First-principles data

bare (100)-oriented silicon surface with asymmetric dimers in a primitive (2×2) pattern, Al atom (bonded to 3 N, and to Si of the surface) of intact adsorbed Al(NMe2)3, coverage 0.85 per nm² by HSE06 ΔSCF on r2SCAN+rVV10 geometries (remark: not checked against measurements) -> core-level Al 2p3/2 binding-energy shift (relative to Al bonded to 3 N in gaseous Al(NMe2)3) 0.36 eV
gaseous SF3Cl, name: chlorotrifluorosulfur by ωB97X-D3(BJ) -> zero-point energy 0.281 eV, lowest harmonic wavenumber 187 cm-1, highest harmonic wavenumber 865 cm-1
amorphous In-Ga oxide (In:Ga = 1:1), O atom (bonded to 2 In and 2 Ga at 1.83 to 2.47 Å), defect-free, quenched sample 1 by r²SCAN (remark: such values missed their lab check; a learned potential made the glass) -> quadrupole coupling C_Q of ¹⁷O 4.01 MHz, field-gradient asymmetry η 0.48
an adatom of Te on free-standing monolayer 2H-WTe2 by rev-vdW-DF2 -> most stable charge with Fermi level in mid gap 0.00 e
diamond-cubic germanium, nickel at an interstitial site (Ni$_\text{i}$), neutral by r²SCAN (remark: rough, as an atom is too loosely held to be harmonic) -> stretching force constant between Ni and Ge (the 6 nearest Ge) 3.0 eV/Å²
low-density non-crystalline InGaZnO$_4$ (mass density 5.24 g/cm³), O atom (bonded to 2 In and 1 Zn at 1.93 to 2.15 Å), defect-free, quenched sample 3 by HSE06 on r2SCAN geometries (remark: such values missed their lab check; a learned potential made the glass) -> quadrupole coupling C_Q of ¹⁷O 4.80 MHz
gas-phase reaction CH3NHCH2CH2N(CH3)CH3 → CH3N(CH3)CHCH2 + CH3NH2 by transition-state theory on ωB97M(2)//PBE0-D3(BJ) with Lindemann falloff (remark: the same calculation in ωB97M-V missed its lab check on main-group rates) -> log10 of the rate constant in s⁻¹ (300 °C, in 100 Pa of N2) -11.6
OSG network (SiCOH) of composition Si$_{27}$C$_{18}$O$_{45}$H$_{54}$ with 1.5 silicon atoms per CH3 group, one CO2 molecule, at one cell's lowest site, centred 2.53 Å from the nearest atom of the undisturbed glass, closest contact O to H 2.45 Å by PBE0-D3(BJ) on r2SCAN+rVV10 geometries (remark: not checked against measurements; the glass is a bond-switching model) -> solution energy (from the free gas, negative if bound) -0.30 eV
free pair of neutral scandium and silver atoms, lowest electronic state found, head-on collision, by centre-of-mass energy by scalar-relativistic MP2 (remark: not checked against measurements) -> distance of closest approach (at 1000 eV) 0.596 Å, distance of closest approach (at 3000 eV) 0.408 Å
amorphous multicomponent oxide with In, Ga and Zn cations in a mole ratio of 1:1:2, O atom (bonded to 1 In and 3 Zn; 3.83 Å from the defect) at an O vacancy (charge 0; the missing O was bonded to 2 In and 1 Ga; nearest metals In at 2.0 Å, In at 2.4 Å, Ga at 2.6 Å, Zn at 3.1 Å and In at 3.8 Å) by r²SCAN (remark: such values missed their lab check; a learned potential made the glass) -> quadrupole coupling C_Q of ¹⁷O -1.51 MHz, field-gradient asymmetry η 0.88
rearranged form of bare β-Si3N4(0001), recoil ejection of N from the surface, kick 25° from the outward normal at a random open azimuth to the N atom, which has 2 N-Si bonds to the surface and is outermost, 1.50 nm² cell at 0 K by HSE06 on r2SCAN geometries (remark: not checked against measurements) -> frozen-atom removal energy (to take neutral N far away with every atom frozen) 7.47 eV
Ru(dmpd)2 adsorbed on Ru(0001), dmpd: 2,4-dimethylpentadienyl by rev-vdW-DF2 -> zero-point energy change on adsorption -0.11 eV, net Bader charge on the adsorbate -0.02 e, work function change on adsorption (one adsorbate per 1.59 nm²) -1.29 eV, highest harmonic wavenumber of the adsorbate 3121 cm-1
ZB indium phosphide, nickel at an interstitial site (Ni$_\text{i}$), neutral, 1e20 defects/cm³, 300 K, relaxation-time approximation by r2SCAN + T-matrix and Boltzmann transport (remark: this method missed its lab check) -> phonon frequency (below which 50% of the heat is carried) 0.89 THz, phonon mean free path (below which 50% of the heat is carried) 590 nm
gas-phase reaction CF4 → CF3 + F by RPBE//PBE0-D3(BJ) -> reaction enthalpy at 298 K 502.3 kJ/mol
transition state of the gas-phase protolysis Ti(N(CH3)2)4 + CH3OH → Ti(N(CH3)2)3(CH3O) + HN(CH3)2, singlet path by ωB97X-D3(BJ) -> Ti-N distance (breaking bond) 2.10 Å, Ti-N Mayer bond order (breaking bond) 0.69, H-O distance (breaking bond) 1.10 Å, H-O Mayer bond order (breaking bond) 0.63, Ti-O distance (forming bond) 2.22 Å, Ti-O Mayer bond order (forming bond) 0.41
orthorhombic Rh2 Si1 [Pnma, No. 62], single Si self-diffusion hop by the vacancy mechanism, 3.46 Å jump with fractional vector -0.5, 0, -0.29 by RPBE (remark: not checked against measurements) -> energy barrier 2.42 eV
amorphous multicomponent oxide with In, Ga and Zn cations in a mole ratio of 2:1:1, O atom (bonded to 3 In and 1 Zn at 1.97 to 2.48 Å), defect-free, quenched sample 4 by r²SCAN (remark: such values missed their lab check; a learned potential made the glass) -> quadrupole coupling C_Q of ¹⁷O -2.61 MHz, field-gradient asymmetry η 0.61
cubic silver [Fm-3m, No. 225], free-standing [111] nanowire (d = 0.47 nm), 7 atoms per repeat, 300 K, current along the wire by PBEsol on rescaled r2SCAN geometries (remark: not checked against measurements; very sensitive to the Fermi level; run without spin, though it may be magnetic) -> ballistic conductance 1.96 G₀, ballistic conductance per cross-sectional area 0.913 ×10¹⁵ S/m², ratio to the bulk's ballistic conductance per area 1.04, ratio to the bulk's conductivity (at the same constant relaxation time) 0.216
orthorhombic hafnium oxide [Pca2$_1$, No. 29], hafnium vacancy (V$_\text{Hf}$), net spin 0 μB at charge -2 and 1 μB at charge -3, in a metastable form at charge -2 by HSE06 + one-dimensional multiphonon theory (remark: a lower electronic state was found; one charge is never the lowest (negative U); the carrier changes its orbital on the way; one vibration describes it poorly; other routes probably dominate; such values missed their lab check badly, and real capture can be far faster) -> direct multiphonon capture cross-section at 300 K (hole capture at charge -3) 4.5e-17 cm², direct multiphonon capture cross-section at 150 K (hole capture at charge -3) 4.5e-18 cm², direct multiphonon capture cross-section at 450 K (hole capture at charge -3) 1.2e-16 cm², direct multiphonon capture coefficient at 300 K (hole capture at charge -3) 2.8e-10 cm³/s, activation energy of the capture cross-section near 300 K (hole capture at charge -3) 0.07 eV
reaction Ga(OH)$_2$(g) → Ga(OH)(g) + OH(g) by r2SCAN-D4//ωB97X-D3(BJ) (remark: not checked against measurements) -> bond dissociation energy at 0 K 2.28 eV
the reaction MoI* → Mo* + I* on Mo(111) by harmonic transition-state theory on rev-vdW-DF2 (remark: this method missed its lab check on barriers) -> log10 of the forward rate constant in s⁻¹ (200 °C) 9.7, log10 of the forward rate constant in s⁻¹ (300 °C) 10.1, log10 of the forward rate constant in s⁻¹ (400 °C) 10.4, log10 of the backward rate constant in s⁻¹ (300 °C, per site at unit coverages) 9.2
reaction [Ru(C$_3$H$_4$N$_2$)(H$_2$O)$_5$]³⁺ + C$_3$H$_4$N$_2$ ⇌ [Ru(C$_3$H$_4$N$_2$)$_2$(H$_2$O)$_4$]³⁺ + H$_2$O in aqueous solution, ligand, in any protonation state: pyrazole by PBE0-D3(BJ)/SMD//B3LYP-D4 with no outer waters (remark: the same calculation in ωB97M-V/SMD missed its lab check; the method's mean absolute error on like measurements is 8.8 log units) -> log10 of the binding constant at 25 °C 9.1
one Co atom on free-standing pristine monolayer 1T-SnS2 by rev-vdW-DF2 on r2SCAN+rVV10 geometries (remark: not checked against measurements) -> barrier to pass through the sheet from where it lands 2.07 eV
ligand redistribution TaBr$_5$(g) + Al(CH$_3$)$_2$Cl(g) → TaBr$_4$Cl(g) + Al(CH$_3$)$_2$Br(g) by ωB97X-D3(BJ) -> reaction entropy at 298 K and 1 bar 7.0 J/(mol K), zero-point contribution to the reaction enthalpy 0.4 kJ/mol